First-principles data

Sc2RhIr in Fm-3m; PBEsol; 300 K nanowire resistivity for a square cross section 8 nm on a side 24.9 micro-ohm cm
KBe2Sb2 in I4/mmm, no. 139; PBEsol; 300 K nanowire resistivity for a square cross section 8 nm on a side 27.7 micro-ohm cm
CaRhZnH in P-6m2, no. 187; PBEsol; 300 K nanowire resistivity for a square cross section 8 nm on a side 11.2 micro-ohm cm
CaN2 in I4/mmm, no. 139; PBEsol; 300 K nanowire resistivity for a square cross section 8 nm on a side 14.2 micro-ohm cm; ρph(300 K) × density 44.8 μΩ cm g/cm³
LiNiGa2 in Fm-3m, no. 225; PBEsol; 300 K nanowire resistivity for a square cross section 8 nm on a side 16.5 micro-ohm cm
BaTlSn4 in P6/mmm, no. 191; PBEsol; 300 K nanowire resistivity for a square cross section 8 nm on a side 32.4 micro-ohm cm
Ni3N in R-3c, no. 167; PBEsol; 300 K nanowire resistivity for a square cross section 8 nm on a side 33.1 micro-ohm cm
Ti2RuOs in Fm-3m; PBEsol; 300 K nanowire resistivity for a square cross section 8 nm on a side 23.9 micro-ohm cm
K3H in P-3m1; PBEsol; 300 K nanowire resistivity for a square cross section 8 nm on a side 23.4 micro-ohm cm
Sc2NS in P63/mmc, no. 194; PBEsol; 300 K nanowire resistivity for a square cross section 8 nm on a side 23.3 micro-ohm cm
MgRuGe in I4mm, no. 107; PBEsol; 300 K nanowire resistivity for a square cross section 8 nm on a side 97.1 micro-ohm cm
LaRh in Pnma, no. 62; PBEsol; 300 K nanowire resistivity for a square cross section 8 nm on a side 49.9 micro-ohm cm
CsTi2As2H in P4/mmm, no. 123; PBEsol; 300 K nanowire resistivity for a square cross section 8 nm on a side 49.4 micro-ohm cm
LaLuCd2In2 in P3m1, no. 156; PBEsol; 300 K nanowire resistivity for a square cross section 8 nm on a side 56.0 micro-ohm cm
NiCuAl3 in P3m1, no. 156; PBEsol; 300 K nanowire resistivity for a square cross section 8 nm on a side 20.2 micro-ohm cm
LaAg2Si2 in I4/mmm, no. 139; PBEsol; 300 K nanowire resistivity for a square cross section 8 nm on a side 31.3 micro-ohm cm
RhAuBi4 in P4/mmm; PBEsol; 300 K nanowire resistivity for a square cross section 8 nm on a side 27.7 micro-ohm cm
Ca2TlN in Cmcm, no. 63; PBEsol; 300 K nanowire resistivity for a square cross section 8 nm on a side 56.0 micro-ohm cm
Li2HgAl in F-43m, no. 216; PBEsol; 300 K nanowire resistivity for a square cross section 8 nm on a side 19.9 micro-ohm cm
CaCoB4 in Cmmm; PBEsol; 300 K nanowire resistivity for a square cross section 8 nm on a side 34.5 micro-ohm cm
LaAuAl3 in I4mm, no. 107; PBEsol; 300 K nanowire resistivity for a square cross section 8 nm on a side 37.9 micro-ohm cm
ThIrAl in P-62m, no. 189; PBEsol; 300 K nanowire resistivity for a square cross section 8 nm on a side 37.8 micro-ohm cm
LiPdH in P4/mmm; PBEsol; 300 K nanowire resistivity for a square cross section 8 nm on a side 7.9 micro-ohm cm
TiNbB4 in P6/mmm; PBEsol; 300 K nanowire resistivity for a square cross section 8 nm on a side 15.7 micro-ohm cm
RhBe2 in I4/mmm, no. 139; PBEsol; 300 K nanowire resistivity for a square cross section 8 nm on a side 17.3 micro-ohm cm
Ni2SbTe2 in R3m, no. 160; PBEsol; 300 K nanowire resistivity for a square cross section 8 nm on a side 34.9 micro-ohm cm
Ti4InAlC2 in P-6m2; PBEsol; 300 K nanowire resistivity for a square cross section 8 nm on a side 16.1 micro-ohm cm
L12 YPt3 in Pm-3m, no. 221; PBEsol; 300 K nanowire resistivity for a square cross section 8 nm on a side 24.3 micro-ohm cm
PtCuBe3Zn in R3m, no. 160; PBEsol; 300 K nanowire resistivity for a square cross section 8 nm on a side 22.5 micro-ohm cm
Hf2CP in P63/mmc, no. 194; PBEsol; 300 K nanowire resistivity for a square cross section 8 nm on a side 30.4 micro-ohm cm
La2Ir2I in P-6m2, no. 187; PBEsol; 300 K nanowire resistivity for a square cross section 8 nm on a side 118.6 micro-ohm cm
LiLaSb2 in P4/nmm, no. 129; PBEsol; 300 K nanowire resistivity for a square cross section 8 nm on a side 43.3 micro-ohm cm